Simulation summary

At the PET-OMat-S (machine-learned potential) level, a substitutional antimony impurity at the tin site in wurtzite tin monocarbide (sublattice concentration 1/18) shows a substitution energy E_sub of 0.8 eV.
At the PET-OMat-S (machine-learned potential) level, a substitutional bismuth impurity at the selenium site in Hg3SeTe2 (space group No. 156) (sublattice concentration 1/4) shows a substitution energy E_sub of 1.0 eV.
At the AM05 level, Se substituting for Br in rock-salt NaBr (space group Fm-3m) (1 in 16) (remark: doubtful: it includes the strain energy of another functional's geometry) shows a substitution energy E_sub of 3.0 eV.
According to r2SCAN, a substitutional barium impurity at the rubidium site in ordered Cs0.75Rb0.25F (space group No. 221) (sublattice concentration 1/4) has a substitution energy E_sub of 0.4 eV.
At the PET-OMat-S (machine-learned potential) level, As substituting for Se in Cd2SeTe (space group P-4m2) (1 in 8) shows a substitution energy E_sub of 1.5 eV.
According to PBE+D3(BJ), As substituting for Se (site 2 of 3) in Mo3ReS5Se3 (space group Pm) (1 in 6) has a substitution energy E_sub of 0.2 eV.
According to PBEsol, a substitutional indium impurity at the cadmium site (site 1 of 4) in Cd6SSe5 (space group No. 146) (sublattice concentration 1/12) has a substitution energy E_sub of 0.9 eV.
According to PBE, Pb substituting for In in InGa4P2As3 (space group R3m) (1 in 4) has a substitution energy E_sub of 1.2 eV.
At the r2SCAN+D3(BJ)-ATM level, a substitutional phosphorus impurity at the carbon site (site 3 of 4) in Sn2Si3C4Ge (space group No. 8) (sublattice concentration 1/12) (remark: doubtful: it includes the strain energy of another functional's geometry) shows a substitution energy E_sub of -0.5 eV.
At the PBEsol level, a substitutional gallium impurity at the germanium site (site 1 of 2) in ordered Ge1.5Si1.5N4 (space group No. 5) (sublattice concentration 1/6) shows a substitution energy E_sub of 0.7 eV.
At the r2SCAN level, a substitutional phosphorus impurity at the sulfur site (site 4 of 4) in Hg3Cu6As4S12 (space group No. 146) (sublattice concentration 1/12) (remark: doubtful: it includes the strain energy of another functional's geometry) shows a substitution energy E_sub of 0.9 eV.
According to PBE, a substitutional silicon impurity at the aluminum site in CsAlO2 (caesium aluminate) (space group No. 141) (biaxial ε∥ = -1% on (001), doping level 1/8) (remark: doubtful: it includes the strain energy of another functional's geometry) has a substitution energy E_sub of 3.4 eV.
According to LDA, a substitutional tin impurity at the phosphorus site (next to 2 Al and 2 In) in AlGaInP3 (space group No. 44) (sublattice concentration 1/15) (remark: doubtful: it includes the strain energy of another functional's geometry) has a substitution energy E_sub of 2.3 eV.
At the PBE level, a substitutional thallium impurity at the zinc site (site 1 of 3) in AlInZn3O6 (space group No. 160) (sublattice concentration 1/12) (remark: doubtful: it includes the strain energy of another functional's geometry) shows a substitution energy E_sub of 2.6 eV.
According to r2SCAN+rVV10+SOC, a substitutional magnesium impurity at the sodium site in In3SrNaP4 (space group No. 215) (sublattice concentration 1/4) (remark: doubtful: it includes the strain energy of another functional's geometry) has a substitution energy E_sub of -0.7 eV.
At the PET-OMat-S+D3(BJ) (machine-learned potential) level, a substitutional phosphorus impurity at the sulfur site (next to 1 Cd and 3 Mg) in MgCd2S3 (space group No. 156) (sublattice concentration 1/12) shows a substitution energy E_sub of 3.1 eV.